compound	space group	theory	result
SrCa2WN4	Pbca	r²SCAN shifted to the HSE06 gap	static refractive index n(0) 2.26; electronic dielectric constant 5.11; refractive index n (λ = 589 nm) 2.36; double refraction at long wavelengths 0.026; birefringence value (Δn) at λ = 589 nm 0.030; Abbe no. 17
Ca4Ru6O19	I23	r²SCAN shifted to the HSE06 gap	static refractive index n(0) 2.85; electronic dielectric constant 8.13; refractive index n (λ = 589 nm) 3.73; absorption threshold for vertical transitions at α = 1 μm⁻¹ 1.79 eV; calculated energy difference ΔE (absorption onset minus band gap) 0.01 eV; absorption threshold for vertical transitions at α = 10 μm⁻¹ 2.00 eV
Ca5Al2Si3O14	C2/c	r²SCAN shifted to the HSE06 gap	static refractive index n(0) 1.77; electronic dielectric constant 3.13; refractive index n (λ = 589 nm) 1.79; double refraction at long wavelengths 0.016; birefringence value (Δn) at λ = 589 nm 0.016; Abbe no. 67
ordered Cs0.5K0.5CaAs	P4mm	r²SCAN+rVV10 shifted to the HSE06 gap	static refractive index n(0) 2.39; electronic dielectric constant 5.70; refractive index n (λ = 589 nm) 2.73; double refraction at long wavelengths 0.009; birefringence value (Δn) at λ = 589 nm 0.006; absorption threshold for vertical transitions at α = 1 μm⁻¹ 2.43 eV